Simulation summary

compound & system & functional & remark & ¹⁷O quadrupolar coupling constant C_Q [MHz] \\
\hline
low-density a-InGaZnO$_4$ (ρ = 5.24 g/cm³) & O atom (bonded to 1 In, 1 Ga and 1 Zn; 3.86 Å from the defect) at interstitial H (charge +1; as a hydroxyl; nearest metals Ga at 2.5 Å, Ga at 2.6 Å, Zn at 2.6 Å, In at 2.7 Å and Ga at 2.9 Å) & HSE06 on r2SCAN geometries & such values missed their lab check; a learned potential made the glass & 4.18 \\